Calculated properties

With DFT-r2SCAN, we obtain for Bi3AsSeTe5 (space group Cm) an electron effective mass m* of 0.15 m_e.
With DFT-r2SCAN, we obtain for W2Si3Ge (space group Amm2) a cell length a of 4.585 Å, a lattice constant b of 4.585 Å, a cell length c of 7.896 Å, a D_calc of 10.50 g cm⁻³, a nearest-neighbor distance averaged over all atoms of 2.604 Å and a minimum first-shell coordination distance d_min of Si of 2.576 Å.
With DFT-PBE, we obtain for ordered InP0.5As0.5 (space group Pmn21) (+0.5% uniaxial strain along [100]) a ΔE vs. the undeformed cell of 0.118 meV per atom and a σ_uniaxial (tensile > 0) of 0.354 GPa.
With DFT-PBEsol, we obtain for MnS2 (space group Pa-3) (spins alternating (001) planes) a total magnetic moment per atom of 0.00 μB per atom.
Calculations on PbCl2-type BaBr2 (at 4 GPa) with DFT-PBEsol yield a first-shell Ba bond distance (max.) of 3.494 Å and a (V − V0)/V0 of -10.12 %.
Calculations on tetragonal BaTiO3 (space group P4mm) (-2% uniaxial strain along [100]) with DFT-r2SCAN (remark: doubtful) yield a cell length c of 4.167 Å and a minimum first-shell coordination distance d_min of O of 1.815 Å. Experimentally, unstrained BaTiO3 (tetragonal, P4mm) has a = 3.994, c = 4.038 Å (powder, X-ray diffraction).
Calculations on ordered H2Mg0.5Zn0.5O2 (space group C2/m) with SevenNet-l3i5+D3(BJ) (machine-learned potential) (remark: without LO-TO splitting) yield a highest Γ-point phonon frequency of 3720 1/cm.
Calculations on Re2SeTe3 (space group P3m1) with DFT-PBE yield a total magnetic moment per atom of 0.17 μB per atom.
With DFT (LDA), we obtain for Ga5AlN6 (space group P31m) an electron effective mass m* of 0.21 m_e.
Calculations on ordered CdS0.25Se0.5Te0.25 (space group Cm) with DFT-r2SCAN yield a hole eff. mass (directional harmonic avg.) of 0.256 m_e.
With DFT-PBE, we obtain for MnFe3 (space group P4/mmm) (remark: doubtful) a ⟨vF⟩ of 2.461 10⁵ m/s.
With DFT-r2SCAN, we obtain for a sheet of Sb2STe2 (+2.4% biaxial strain in its plane) an electron affinity χ of 4.53 eV.